Simulation summary

Cu2WV (Cmmm) by TPSS → ΔHf 0.26 eV per atom
Hg2Cd4Se2TeS3 (C2) by DFT (PBEsol) (remark: doubtful: it relaxed to a cell whose proportions differ from the given one's by over 8%) → ΔHf -0.42 eV per atom
ordered GaP0.25As0.75 (P-4m2) by DFT (LDA) → ΔHf -0.34 eV per atom
AlRu4Mo3 (Cmmm) by AM05 (remark: doubtful: it includes the strain energy of another functional's geometry) → ΔHf -0.15 eV per atom
Al3P2As (Imm2) by PET-MAD-S 1.6+D3(BJ) (machine-learned potential) → ΔHf -0.67 eV per atom
Ba4S3Se (Pm-3m) by DFT (PBEsol) → ΔHf -2.13 eV per atom
ordered CuHgInTe0.5S2.5 (P1) by r2SCAN+D3(BJ)+SOC → ΔHf -0.49 eV per atom
D03 GaMn3 by r2SCAN-L (remark: not the ground state) → ΔHf -0.07 eV per atom
AlFeMn2 (P4/mmm) by MACE-MPA-0 (machine-learned potential) (remark: doubtful: it relaxed to a cell whose proportions differ from the given one's by over 8%) → ΔHf -0.14 eV per atom
ordered HgS0.25Se0.75 (P-4m2) by DFT (PBEsol) → ΔHf -0.19 eV per atom
CuRu5 (P-6m2) by hybrid DFT (HSE06) (remark: doubtful: it includes the strain energy of another functional's geometry) → ΔHf 0.12 eV per atom
Al2GaCo3 (P4/mmm) by DFT (PBEsol) → ΔHf -0.53 eV per atom
ordered As0.5P0.5Bi2 (Cm) by HSE06+D3(BJ) → ΔHf 0.10 eV per atom
ordered Sn0.4Si0.6 (R3m) by hybrid DFT (HSE06) → ΔHf 0.15 eV per atom
ordered Al0.75Ga0.25Se2 (P1) by r2SCAN+D3(BJ) → ΔHf -0.67 eV per atom
Al8PdTi2 (P4/mmm) by DFT (PBEsol) → ΔHf -0.42 eV per atom